1. perovskite InCrO₃ (001), 7.7 Å film: HISS (remark: not the ground state) largest on-site spin moment 2.595 μ_B
2. Ba1 Cu2 P2 (space group P4/nmm, No. 129), neutral vacant Ba site (VBa), 30-atom cell: r²SCAN mean radial displacement of the defect's first coordination shell (positive outward) -0.103 Å, maximum host-atom displacement Δr_max 0.318 Å
3. Ga1 Mg1 Pd1 (space group I4mm, No. 107), neutral Mg antisite on the Ga site (MgGa), 27-atom cell: r²SCAN mean radial displacement of the defect's first coordination shell (positive outward) 0.013 Å, maximum host-atom displacement Δr_max 0.111 Å
4. Al3 Cu2 La1 (space group P6/mmm, No. 191): LDA density of electronic states g(E) within roughly 0.4 eV on either side of the Fermi level 0.338 states/eV per atom